{"formula": "amorphous SiO₂ dried to 1.4 free OH per nm², with strained Si atoms exposed", "case": "reaction HfCl4 → HfCl3* + Cl* at a full inhibitor layer of butanethiol (bound by BuSH → C4H9S* + H*; 0.7 per nm²), 1.45 nm² surface unit cell, gas-phase pressure of 10 Pa", "xc": "transition-state theory on rev-vdW-DF2//r²SCAN+rVV10", "remark": "not checked against measurements; from a constrained structure, not a true saddle; one patch of a glass that a learned potential made; the slab has a lower form; with estimated vibrations", "base-10 logarithm of the unimolecular rate constant from the adsorbed state in s⁻¹ at 250 °C": 12.0}
{"formula": "low-density a-InGaZnO₄ (ρ = 5.53 g/cm³)", "case": "O atom (bonded to 1 In, 1 Ga and 2 Zn; 3.76 Å from the defect) at an O vacancy holding one H (charge +1; as H on metal; the missing O was bonded to 1 Ga and 2 Zn; nearest metals Ga at 1.7 Å, Zn at 2.0 Å, Ga at 3.0 Å, Zn at 3.1 Å and Ga at 3.7 Å)", "xc": "HSE06 on r²SCAN geometries", "remark": "such values missed their lab check; a learned potential made the glass", "nuclear quadrupole coupling constant C_Q of ¹⁷O [MHz]": 2.45}
{"formula": "monoclinic HfO₂", "sg": "P2₁/c", "case": "Rh_Hf", "xc": "r²SCAN with HSE06 band edges", "remark": "a further charge may be stable", "lowest value of q among the stable charge states [e]": -3}
{"formula": "BCl₂* dissociation to BCl* + Cl* on B/Ru(0001) with 23.6 B atoms/nm²", "case": "supercell area of 1.02 nm²", "xc": "r²SCAN+rVV10//rev-vdW-DF2", "remark": "the same calculation in rev-vdW-DF2 missed its lab check on clean surfaces' barriers; the layer has a lower arrangement that the search missed; the barrier may be too high, as the path starts above the reactants' lowest state; the surface itself rearranges; the layer rearranges into a lower form than its reference; the search may have missed a lower arrangement of the layer", "activation energy from the adsorbed reactant [eV]": 0.60, "ΔE_TS relative to the clean surface (gas-phase reference for both) [eV]": 1.04}